First-principles data

When a Zr vacancy defect (VZr) in zircon (ZrSiO$_4$) (total spin moment of 2 μB in the +2 charge state and 1 μB in the +1 charge state) is calculated with DD-r2SCAN (remark: a real capture probably passes through an excited state; such barriers missed their lab check, and real ones can be far lower), the non-radiative hole-capture barrier by Marcus theory, starting from charge state +1 is 0.00 eV.
When Mg in place of one Si atom in the top plane of the Co/Si-terminated CoSi2(110) surface is calculated with BEEF-vdW on rescaled rev-vdW-DF2 geometries (remark: the same calculation in rev-vdW-DF2 missed its lab check on pure metals), the Mg-for-Si substitution energy vs. solid magnesium and silicon is 0.10 eV and the energy of the impurity at this site relative to the same kind of site 3.8 Å deep (negative means more stable here) is -1.05 eV.
When the O atom (of those within 4 Å) whose 1s level changes most at an O vacancy (charge +2) in amorphous In-Ga-Zn oxide (In:Ga:Zn = 4:2:3) is calculated with LAK with a full core hole on r2SCAN geometries (remark: such values missed their lab check; a learned potential made the glass; some sites aren't minima in HSE06; some sites include a lasting rearrangement of the glass), the site-averaged O K-edge XANES onset energy (24 sites, 0.25 Mb cross-section criterion, 1 eV broadening, energy scale aligned with the measured ZnO peak) is 531.67 eV, the onset energy E$_{onset}$ of the O K absorption edge at 0.25 Mb (smallest of 24 site values, 1 eV broadening, calibrated against the measured ZnO peak) is 530.42 eV, the max E$_{onset}$ of the O K edge (24 sites, σ$_{abs}$ = 0.25 Mb, broadening 1 eV, aligned to exp. ZnO peak) is 533.14 eV, the standard deviation (1σ) of the O K-edge absorption onset over 24 sites is 0.74 eV, the arithmetic mean of the oxygen K-edge onsets of the 5 sites with bonds to 2 indium, 1 gallium and 1 zinc atoms (defined at 0.25 Mb, 1 eV spectral broadening, energy axis calibrated with the measured ZnO peak) is 531.74 eV and the mean O K-edge absorption onset over the 3 sites bonded to 3 In (cross-section threshold 0.25 Mb, 1 eV broadening, calibrated to the measured ZnO peak) is 531.16 eV.
When polar orthorhombic (Pca21) HfO$_2$ with Ti on 12.5% of the cation sites (on a (001) polar-phase template at +2% epitaxial strain, in its own energetically favored orientation, one Hf$_{28}$Ti$_4$O$_{64}$ quasirandom configuration) is calculated with HSE06 on r2SCAN+rVV10 geometries (remark: not checked against measurements), the HOMO offset relative to the polar Pca2_1 film, with levels aligned at the anions is 0.01 eV and the ΔE$_{CBM}$ vs polar Pca21 film (anion alignment) is 0.02 eV.
We ran rev-vdW-DF2 on an ordered monolayer of the amine C12H27N (R-NH2 → RNH2*, R = dodecyl) on bare MgO(100) (4.55 molecules per nm², 2 per cell) and found that its number of gauche defects in the chains is 0 per cell, its mean number of adsorbate–substrate bonds is 1 per molecule and its avg. bond length, adsorbate N to substrate Mg is 2.37 Å.
When Mo substituting for Si at the coincidence interface of C54 TiSi2(001) with Si-terminated 3C-SiC(111) (one solute atom per 0.59 nm², matched at 3:7 surface cells, rotated by 10.7°, SiC strained by 1.6% and 1%, with a the shortest axis and c the longest) is calculated with DFT-r2SCAN (remark: not checked against measurements; an idealized interface, with no sites tried inside the SiC; includes a transfer of charge that parted faces wouldn't have), the FS segregation energy on the SiC side of the fracture with respect to substitutional solute in bulk TiSi$_2$ (negative favors segregation) is 0.28 eV.
When the V_Al defect at the 30° Shockley partial with As core in aluminum arsenide (F$\bar{4}$3m, no. 216) (Burgers vector 1/6⟨112⟩, line along ⟨110⟩, glide plane (111), core structure: glide set, with its core atoms paired along the line, one defect per 16.1 Å of line) is calculated with HSE06 on r2SCAN geometries (remark: not checked against measurements), the lowest-formation-energy charge state in the dislocation core, E$_F$ at midgap is -2 e, the lowest-formation-energy charge state in the bulk crystal, E$_F$ at midgap is -2 e, the +3/+1 charge-state transition energy in the bulk crystal, away from the dislocation, referenced to the bulk valence band edge is 0.50 eV, the +1/-1 charge-state transition energy in the bulk crystal, away from the dislocation, referenced to the bulk valence band edge is 0.79 eV, the -1/-2 charge-state transition energy in the bulk crystal, away from the dislocation, referenced to the bulk valence band edge is 1.03 eV and the -2/-3 charge-state transition energy in the bulk crystal, away from the dislocation, referenced to the bulk valence band edge is 1.37 eV.
We ran DFT-HSE06 on the Li-Ti pair (LiGa–TiGa) in β-gallium(III) oxide (charge +2, spin 3/2, on the Ga site with 4 O at a mean 1.84 Å and the Ga site with 6 O at a mean 2.00 Å, about Cs symmetry, nucleus: O with 1 Li at 1.93 Å and 2 Ga at 2.03 Å, with the most spin) (remark: the ground state is unsure) and found that its ¹⁷O isotropic hyperfine coupling constant is -16.3 MHz, its axial component of the ¹⁷O hyperfine tensor, (A∥ − A$_{iso}$)/2 is -44.8 MHz, its quadrupolar coupling constant χ of oxygen-17 is -14.9 MHz, its asymmetry parameter η is 0.17, its N↑ − N↓ in the atom's Voronoi cell is 0.932 electrons and its net s-electron spin within the atom's projector augmented-wave sphere is 0.013 electrons.